One triplet O2 molecule in amorphous TiO2 (at one cell's bottleneck, centred 1.35 Å from the nearest atom of the undisturbed glass, closest contact O to Ti 2.16 Å, at the transition state) was studied in r²SCAN+rVV10 (remark: a learned potential made the glass; bonds of the glass change; the search can miss sites where the gas takes an electron or reacts; what the saddle joins is unconfirmed; the gas is partly an ion, which semilocal DFT favours; some of the gas's spin passes to the glass; the barrier is only a lower bound for its path; a lower path may be missing; the top is approximate, as no saddle converged), where its harmonic wavenumber of the guest with the glass held still (highest mode) equals 1110 cm-1, its harmonic wavenumber of the guest with the glass held still (2nd highest mode) equals 350 cm-1, its harmonic wavenumber of the guest with the glass held still (3rd highest mode) equals 320 cm-1, its harmonic wavenumber of the guest with the glass held still (4th highest mode) equals 310 cm-1 and its harmonic wavenumber of the guest with the glass held still (5th highest mode) equals 260 cm-1.

Within r²SCAN+rVV10, one NH3 molecule in borosilicate glass with an atomic ratio B:Si = 4:15 (modeled as Si₃₀B₈O₇₂) (at one cell's bottleneck, in a ring of 8 Si, 2 B and 10 O atoms, centred 2.02 Å from the nearest atom of the undisturbed glass, closest contact H to O 2.28 Å, at the transition state) (remark: the glass is a bond-switching model) is found to have a harmonic wavenumber of the guest with the glass held still (highest mode) of 3590 cm-1, a harmonic wavenumber of the guest with the glass held still (2nd highest mode) of 3560 cm-1, a harmonic wavenumber of the guest with the glass held still (3rd highest mode) of 3450 cm-1, a harmonic wavenumber of the guest with the glass held still (4th highest mode) of 1650 cm-1, a harmonic wavenumber of the guest with the glass held still (5th highest mode) of 1630 cm-1 and a harmonic wavenumber of the guest with the glass held still (6th highest mode) of 1130 cm-1.

Within r²SCAN+rVV10, one N2 molecule in amorphous La2Si2O7 (at one cell's bottleneck, centred 1.74 Å from the nearest atom of the undisturbed glass, closest contact N to O 2.43 Å, at the transition state) (remark: a learned potential made the glass; bonds of the glass change; what the saddle joins is unconfirmed; a lower path may be missing; the top is approximate, as no saddle converged) is found to have a harmonic wavenumber of the guest with the glass held still (highest mode) of 2450 cm-1, a harmonic wavenumber of the guest with the glass held still (2nd highest mode) of 360 cm-1, a harmonic wavenumber of the guest with the glass held still (3rd highest mode) of 310 cm-1, a harmonic wavenumber of the guest with the glass held still (4th highest mode) of 280 cm-1 and a harmonic wavenumber of the guest with the glass held still (5th highest mode) of 240 cm-1.

One NO molecule in amorphous SiO2 with one OH group to six Si (modelled as Si36O75H6) (at one cell's bottleneck, in a ring of 7 Si and 7 O atoms, centred 2.02 Å from the nearest atom of the undisturbed glass, closest contact O to H 2.38 Å, at the transition state) was studied in r²SCAN+rVV10 (remark: the glass is a bond-switching model; the search can miss sites where the gas takes an electron or reacts; the top is approximate, as no saddle converged), where its harmonic wavenumber of the guest with the glass held still (highest mode) equals 1980 cm-1, its harmonic wavenumber of the guest with the glass held still (2nd highest mode) equals 290 cm-1, its harmonic wavenumber of the guest with the glass held still (3rd highest mode) equals 190 cm-1, its harmonic wavenumber of the guest with the glass held still (4th highest mode) equals 180 cm-1 and its harmonic wavenumber of the guest with the glass held still (5th highest mode) equals 130 cm-1.

One N2 molecule in vitreous GeO₂ (site of lowest insertion energy in one supercell, nearest atom of the unperturbed glass 2.89 Å from its center, tightest contact N–O 2.94 Å, thermal motion neglected) was studied in r²SCAN+rVV10 (remark: a learned potential made the glass), where its harmonic wavenumber of the guest with the glass held still (highest mode) equals 2490 cm-1, its harmonic wavenumber of the guest with the glass held still (2nd highest mode) equals 120 cm-1, its harmonic wavenumber of the guest with the glass held still (3rd highest mode) equals 120 cm-1, its harmonic wavenumber of the guest with the glass held still (4th highest mode) equals 110 cm-1 and its harmonic wavenumber of the guest with the glass held still (5th highest mode) equals 60 cm-1.

Within r²SCAN+rVV10, one CO2 molecule in vitreous TiSi₂O₆ (at one cell's bottleneck, in a ring of 7 Si and 7 O atoms, centred 1.74 Å from the nearest atom of the undisturbed glass, closest contact C to O 2.56 Å, at the transition state) (remark: a learned potential made the glass; for the intact gas, which may also react with the glass) is found to have a harmonic wavenumber of the guest with the glass held still (highest mode) of 2410 cm-1, a harmonic wavenumber of the guest with the glass held still (2nd highest mode) of 1350 cm-1, a harmonic wavenumber of the guest with the glass held still (3rd highest mode) of 630 cm-1, a harmonic wavenumber of the guest with the glass held still (4th highest mode) of 620 cm-1, a harmonic wavenumber of the guest with the glass held still (5th highest mode) of 260 cm-1 and a harmonic wavenumber of the guest with the glass held still (6th highest mode) of 230 cm-1.

Within r²SCAN+rVV10, one NH3 molecule in amorphous Si4O5N2 (at one cell's bottleneck, in a ring of 7 Si, 3 N and 4 O atoms, centred 1.95 Å from the nearest atom of the undisturbed glass, closest contact H to O 2.32 Å, at the transition state) (remark: a learned potential made the glass) is found to have a harmonic wavenumber of the guest with the glass held still (7th highest mode) of 480 cm-1, a harmonic wavenumber of the guest with the glass held still (8th highest mode) of 470 cm-1, a harmonic wavenumber of the guest with the glass held still (9th highest mode) of 300 cm-1, a harmonic wavenumber of the guest with the glass held still (10th highest mode) of 240 cm-1 and a harmonic wavenumber of the guest with the glass held still (11th highest mode) of 190 cm-1.

Within r²SCAN+rVV10, one H2 molecule in vitreous GeSe₂ (transition-state structure in one cell's limiting constriction, whose centre lies 2.29 Å from the nearest atom of the undistorted network, shortest contact 2.49 Å from guest H to host Se) (remark: a learned potential made the glass) is found to have a harmonic wavenumber of the guest with the glass held still (highest mode) of 4260 cm-1, a harmonic wavenumber of the guest with the glass held still (2nd highest mode) of 620 cm-1, a harmonic wavenumber of the guest with the glass held still (3rd highest mode) of 370 cm-1, a harmonic wavenumber of the guest with the glass held still (4th highest mode) of 300 cm-1 and a harmonic wavenumber of the guest with the glass held still (5th highest mode) of 290 cm-1.